breaking of the Zr-O bond in a cluster model of ZrO2, Zr(OH)3-OZr(OH)3, on reaction with F⁻ in the aqueous phase, explicit solvation by 3 further H2O, 1 mol dm⁻³ etchant, mechanism in which the metal first coordinates the new ligand; ωB97M-V/SMD//B3LYP-D4 (remark: this method missed its lab check; the metal has fewer neighbors than in many solids, so may react far more easily than its film; the metal may hold too few waters; ωB97M-V's barriers on metals are below measured ones; forms with a further bridge, which can be much lower, were left out); gas-phase ΔEel part of the activation Gibbs energy at 25 °C: 35.7 kJ mol⁻¹; solvation contribution to the Gibbs free energy of activation (implicit solvent, 25 °C): 15.3 kJ mol⁻¹; ZPE correction to the activation free energy at 25 °C: -0.5 kJ mol⁻¹; thermal enthalpy part of the Gibbs energy barrier at 25 °C: -3.8 kJ mol⁻¹; −TΔS‡ at 25 °C: 7.1 kJ mol⁻¹
aqueous Si-N scission with HF2⁻ as the etching species (Si(OH)3-NHSi(CH3)3 cluster for SiCN), 1 M etchant, 3 more waters treated explicitly, associative channel; ωB97M-V/SMD//B3LYP-D4 (remark: this method missed its lab check; ωB97M-V's Si-N barriers are far below those from measured etch rates); gas-phase ΔEel part of the activation Gibbs energy at 25 °C: -67.3 kJ mol⁻¹; solvation contribution to the Gibbs free energy of activation (implicit solvent, 25 °C): 29.5 kJ mol⁻¹; ZPE correction to the activation free energy at 25 °C: 23.3 kJ mol⁻¹; thermal enthalpy part of the Gibbs energy barrier at 25 °C: -3.4 kJ mol⁻¹; −TΔS‡ at 25 °C: 62.5 kJ mol⁻¹